DFT results

Q: What does r2SCAN+rVV10 give for the clean Al(111) surface after uptake of 4.8 H atoms/nm² (0.83 nm² cell) (remark: a rebuilt layer, which a real surface needn't reach; from a provisional projection)?
A: The mean H-Al ICOHP for added hydrogen bonded to 2 Al is -3.01 eV and the average covalent bond order ICOBI between H and Al for newly added H bonded to 2 Al is 0.41.